Computed values

tetragonal MnIr(112)/cubic LiBr(110) junction | r2SCAN+rVV10 | shortest nearest-neighbor distance across the interface: 2.59 Å | interfacial dipole energy: -0.0860 eV
Mn5Si3-type Ti5Si3(10-10)/polar orthorhombic ZrO2(110) junction | r2SCAN+rVV10 | shortest nearest-neighbor distance across the interface: 2.04 Å | interfacial dipole energy: 1.50 eV